DFT results

Q: What does transition-state theory on optB88-vdW//r2SCAN+rVV10 give for the reaction N-H* + Ru(EtCp)2 → N-Ru(EtCp)* + EtCpH (Ru(EtCp)2 = bis(ethylcyclopentadienyl)ruthenium) at a full inhibitor layer of methanesulfonic acid (bound by MeSO3H + NH2* → CH3SO3* + NH3; 3.4 per nm²) on amorphous Si₃N₄ surface with 4.3 NH₂ nm⁻² and 4.3 NH nm⁻² (in-plane cell area 1.16 nm², pressure of the gas 10 Pa) (remark: not checked against measurements; a higher saddle may lie on the way; its edge-sharing tetrahedra may be unusually reactive; one patch of a glass that a learned potential made; the slab has a lower form; with estimated vibrations)?
A: The Arrhenius activation energy of the reaction from the adsorbed state (250 °C) is 4.22 eV, the log10 of the rate constant of the reaction from the adsorbed state in s⁻¹ (250 °C) is -27.8, the log10 of the reverse rate constant in s⁻¹ (250 °C) is 5.2 and the log10 of the reaction probability per collision (250 °C) is -37.6.

Q: What does transition-state theory on optB88-vdW//r2SCAN+rVV10 give for the reaction [CH3O3S]* + Ru(tmm)(CO)3 → [CH3O3S]Ru(tmm)(CO)2* + CO (Ru(tmm)(CO)3 = tricarbonyl(trimethylenemethane)ruthenium) at a full inhibitor layer of methanesulfonic acid (bound by MeSO3H + OH* → CH3SO3* + H2O; 3.4 per nm²) on amorphous SiO2 with 4.1 OH per nm² (1.45 nm² cell, gas at 10 Pa) (remark: not checked against measurements; from a constrained structure, not a true saddle; one patch of a glass that a learned potential made; the slab has a lower form; with estimated vibrations)?
A: The Arrhenius activation energy of the reaction from the adsorbed state (250 °C) is 2.28 eV, the log10 of the rate constant of the reaction from the adsorbed state in s⁻¹ (250 °C) is -10.1, the log10 of the reverse rate constant in s⁻¹ (250 °C) is 8.6 and the log10 of the reaction probability per collision (250 °C) is -20.7.

Task: estimate the transition-state theory on optB88-vdW//r2SCAN+rVV10 result for the reaction HfCp(NMe2)3 → C11H22HfN3* + H* (by C-H scission; HfCp(NMe2)3 = (cyclopentadienyl)tris(dimethylamido)hafnium) at a full inhibitor layer of butanoic acid (bound by nPrCOOH → C4H7O* + O* + ½ H2; 4.0 per nm²), less one molecule per cell, on clean W(110) surface (in-plane cell area 1.48 nm², pressure of the gas 10 Pa) (remark: not checked against measurements; with estimated vibrations).
Answer: Arrhenius activation energy of the reaction from the adsorbed state (250 °C) 0.78 eV, log10 of the rate constant of the reaction from the adsorbed state in s⁻¹ (250 °C) 5.6, log10 of the reverse rate constant in s⁻¹ (250 °C) 4.7 and log10 of the reaction probability per collision (250 °C) -2.5

Q: What does transition-state theory on optB88-vdW//r2SCAN+rVV10 give for the reaction AlMe2(OiPr) → AlMe(OiPr)* + Me* (AlMe2(OiPr) = isopropoxodimethylaluminium) at a full inhibitor layer of aniline (bound by aniline → C6H6N* + ½ H2; 1.9 per nm²) on clean Ru(0001) surface (in-plane cell area 1.57 nm², pressure of the gas 10 Pa) (remark: not checked against measurements; with estimated vibrations)?
A: The Arrhenius activation energy of the reaction from the adsorbed state (250 °C) is 0.82 eV, the log10 of the rate constant of the reaction from the adsorbed state in s⁻¹ (250 °C) is 5.1, the log10 of the reverse rate constant in s⁻¹ (250 °C) is 10.6 and the log10 of the forward rate per site in s⁻¹, ignoring the reverse reaction (250 °C) is 4.3.